Sc2ZrAs2Se2 [Pmmm, orthorhombic] | PBEsol | volume 22 Å³/atom
MgZn2O3 [P3m1, trigonal], P3m1 ordered phase, 17% dissimilar pairs | PBE (remark: doubtful: it includes the strain energy of another functional's geometry) | energy relative to the P63mc order 2.099 meV/atom
GeSi3O8 [C2/m, monoclinic], under biaxial strain of +2% in the (100) plane | r²SCAN | calculated smallest direct gap 4.495 eV
Sc2Ru3Fe3C2 [P-4m2] | PET-OMat-S (machine-learned potential) | volume 13 Å³/atom
TaAl5 [P6322, hexagonal] | CHGNet 0.3.0 (machine-learned potential) | volume 16 Å³/atom
antiperovskite Mn3ZnC [Pm-3m, cubic] | PW91 | net magnetic moment 1.4 μB/atom; vs observed: saturation moment per atom 0.6 μB (perovskite)
Ti2Ru4RhAl3 [P4mm, tetragonal], ε_biax = -2.25% in the (110) plane, all other strains zero | PET-OMAD-S (machine-learned potential) | energy relative to the unstrained cell 21.81 meV/atom | mean in-plane stress, positive in tension -12.22 GPa
TaAl [P4/mmm, tetragonal], [001] axis strained uniaxially by +1% | revPBE (remark: doubtful) | density of states within about 0.2 eV of the Fermi level 0.349 states/eV per atom